Simulation summary

RPBE gives the (331) surface of Co2FeAl [Fm-3m] a surface energy of 2.35 J/m2. DFT-r2SCAN predicts that the (21-30) surface of Zr5Sn3C [P63/mcm] has a surface energy of 1.53 J/m2. r²SCAN+rVV10 predicts that BaGaPd2(010) surface [Pnma] has a surface energy of 0.85 J/m2. DFT-r2SCAN predicts that CdCu4S8Sn2Zn(001) surface [P-42m] (remark: may be polar) has a surface energy of 1.05 J/m2. DFT-r2SCAN gives Ba7O32TiW8(010) surface [P1] a surface energy of 0.40 J/m2. DFT-r2SCAN predicts that the (012) surface of BaTi4O9 [Pmmn] has a surface energy of 0.82 J/m2. DFT-r2SCAN predicts that S2Sb5Se5(101) surface [C2/m] has a surface energy of 0.15 J/m2. DFT-PBEsol predicts that CaFe2O4-type strontium scandate(410) surface has a surface energy of 1.31 J/m2. r²SCAN+rVV10 predicts that HfLa3O(211) surface [Pm-3m] has a surface energy of 1.32 J/m2. DFT-r2SCAN predicts that Fe5Ni3(100) surface [P4/mmm] has a surface energy of 2.40 J/m2. DFT-r2SCAN predicts that the (10-10) surface of InGaSe3 [P61] (remark: perhaps lowered by a distortion) has a surface energy of 0.36 J/m2. r²SCAN+rVV10 gives GaLiMgPd(211) surface [F-43m] a surface energy of 0.99 J/m2.